Computed values

Q: What does HSE06-D3(BJ)//r2SCAN+rVV10 give for the reaction Al(CF3COO)* + CF3COOH(g) → Al(CF3COO)2* + H* (on O) at a top Al atom (originally bonded to 3 O) on adsorbate-free amorphous Al₂O₃ (1.11 nm² slab cell) (remark: not checked against measurements; one patch of a glass that a learned potential made)?
A: The reaction energy of the ligand's uptake is -2.88 eV.

Task: estimate the HSE06-D3(BJ)//r2SCAN+rVV10 result for the reaction Mg* + CO(g) → Mg(CO)* at a top Mg atom (originally bonded to 5 F) on (110) MgF₂ (1.58 nm² slab cell) (remark: not checked against measurements).
Answer: reaction energy of the ligand's uptake -0.53 eV